formula, case, functional, remark, IR band intensity per simulation cell (electric field along the surface normal) [km/mol]
α-cristobalite SiO2(101) with 4.9 single silanols per nm², "band of the torsion of OH bonded to Hf (one mode per cell) at the reacting site before the step Hf-O-H* + SiCl4 → Hf-O-SiCl3* + HCl (earlier: HfCl4 binds at O-H and loses Cl as HCl, then H2O replaces the grafted group's Cl with OH, releasing HCl (three times)), 1.6 nm² cell", r2SCAN+rVV10, "not checked against measurements; less sure, as it couples to atoms that were held", 24
amorphous Si₃N₄ with surface NH₂ (4.3 nm⁻²) and NH (4.3 nm⁻²), "band of the antisymmetric N-H stretch of NH2 bonded to Si (the higher in wavenumber of 2 such; one mode per cell), 1.2 nm² cell", r2SCAN+rVV10, "not checked against measurements; one small patch, and a learned potential made the glass", 3.3
otherwise H-terminated Si(110), "band of the Si-H stretch of SiH bonded to three Si (mixed with the Ge-H stretch of GeH3 bonded to Si; 2 modes per cell) at the reacting site before the step GeH3* → GeH* + H2(g) (at two bonded surface atoms (Si-GeH3 and Si-H)), 1.3 nm² cell", rev-vdW-DF2, not checked against measurements, 6.7
"hydroxylated m-HfO₂(1̄11) surface (OH coverage: 2.3 nm⁻² terminal, 2.3 nm⁻² bridging)", "band of the Hf-O stretch of OH bonded to two Hf (mixed with the skeletal bend at Hf bonded to three Br and three O; one mode per cell) at the reacting site after the step O-H* + HfBr4 → O-HfBr3* + HBr, 1.3 nm² cell", rev-vdW-DF2, "not checked against measurements; the product may have lower forms; less sure, as it couples to atoms that were held", 6.5
hydroxylated α-Al₂O₃(0001) surface with 15.3 bridging OH groups per nm², "band of the antisymmetric deformation of CH3 bonded to Si (6 modes per cell) at the reacting site after the step O-H* + SiMe3Cl → O-SiMe3* + HCl, 1.4 nm² cell", GGA-PBEsol, not checked against measurements; the product may have lower forms, 11
clean Si0.75Ge0.25(001)-2×1, "band of the bend of SiH bonded to Ge and two Si (2 modes per cell) at the reacting site after the step Si2H6(g) → Si2H5* + H* (at the two atoms of one dimer (bare Si and bare Si)), 2.4 nm² cell", r2SCAN+rVV10, "not checked against measurements; this method's intensities are noisy on Si and Ge, and weak ones by twofold or more; the product may have lower forms", 0.1